{"compound": "Ba2Ga5Ge", "space_group": "Cmcm, orthorhombic", "method": "r2SCAN", "smallest gallium–gallium separation d_min [angstrom]": 2.46, "distance between the nearest gallium and germanium atoms [angstrom]": 2.58, "distance between the nearest barium and gallium atoms [angstrom]": 3.37}
{"compound": "Ca2RhPt2", "space_group": "Immm, orthorhombic", "method": "r2SCAN", "smallest platinum–platinum separation d_min [angstrom]": 2.60, "distance between the nearest rhodium and platinum atoms [angstrom]": 2.62, "distance between the nearest calcium and platinum atoms [angstrom]": 2.95}
{"compound": "Sc2Rh2Au", "space_group": "P4/mbm, tetragonal", "method": "r2SCAN", "distance between the nearest scandium and rhodium atoms [angstrom]": 2.62, "distance between the nearest rhodium and gold atoms [angstrom]": 2.79}
{"compound": "Y4W2Zn3C3", "space_group": "C2/c, monoclinic", "method": "r2SCAN", "distance between the nearest tungsten and carbon atoms [angstrom]": 2.07, "smallest zinc–zinc separation d_min [angstrom]": 2.44, "distance between the nearest yttrium and carbon atoms [angstrom]": 2.50}
{"compound": "C19H15NO2S", "space_group": "P-1, triclinic", "method": "r²SCAN+rVV10", "distance between the nearest carbon and hydrogen atoms [angstrom]": 1.08, "smallest carbon–carbon separation d_min [angstrom]": 1.36, "distance between the nearest carbon and nitrogen atoms [angstrom]": 1.41, "distance between the nearest oxygen and sulfur atoms [angstrom]": 1.44}
{"compound": "AcH2I", "space_group": "P-3m1, trigonal", "method": "r²SCAN+rVV10", "distance between the nearest actinium and hydrogen atoms [angstrom]": 2.48, "distance between the nearest hydrogen and iodine atoms [angstrom]": 3.35}
{"compound": "Zr2RuPtSb2", "space_group": "I-42d", "method": "r2SCAN", "distance between the nearest ruthenium and antimony atoms [angstrom]": 2.71, "distance between the nearest zirconium and ruthenium atoms [angstrom]": 2.73, "distance between the nearest zirconium and platinum atoms [angstrom]": 2.76}
{"compound": "SrPtBr4", "space_group": "I-4m2, tetragonal", "method": "r²SCAN+rVV10", "distance between the nearest platinum and bromine atoms [angstrom]": 2.44, "distance between the nearest strontium and bromine atoms [angstrom]": 3.16}
{"compound": "MgAg3", "space_group": "P63/mmc, hexagonal", "method": "r2SCAN", "smallest silver–silver separation d_min [angstrom]": 2.91, "distance between the nearest magnesium and silver atoms [angstrom]": 2.91}
{"compound": "Zr6PdAu5", "space_group": "C2/m, monoclinic", "method": "r2SCAN", "distance between the nearest zirconium and gold atoms [angstrom]": 2.90, "distance between the nearest zirconium and palladium atoms [angstrom]": 2.94}
{"compound": "Pr2Ni12As7", "space_group": "P-6", "method": "r2SCAN", "distance between the nearest nickel and arsenic atoms [angstrom]": 2.24, "distance between the nearest praseodymium and arsenic atoms [angstrom]": 3.03}
{"compound": "MgHgTe2", "space_group": "C2/c, monoclinic", "method": "r²SCAN+rVV10", "distance between the nearest mercury and tellurium atoms [angstrom]": 2.68, "distance between the nearest magnesium and tellurium atoms [angstrom]": 2.80}